Calculated properties

beta-BeO, temperature: 300, bands: hse06, carriers: holes, doping: 19 / perturbation theory (r2SCAN) / ε$_∞$ (AMSET input): 2.9
tetragonal Na2 S4 Sb1 Tl1 [P$\bar{4}$2$_1$c, No. 114] / G₀W₀@r2SCAN (with r2SCAN's spin-orbit coupling added) / smallest direct bandgap in single-shot GW (G₀W₀) with spin–orbit effects: 3.50 eV / smallest vertical gap minus band gap by single-shot GW including spin-orbit effects: 0.21 eV
cubic Au3 Ta1 Te4 [P$\bar{4}$3m, No. 215] / r2SCAN, of the electrons alone, at long wavelengths / Δn: 0.000 / index of refraction (n): 3.109
AgTaS3 [Cmcm] / HSE / computed band gap: 0.39 eV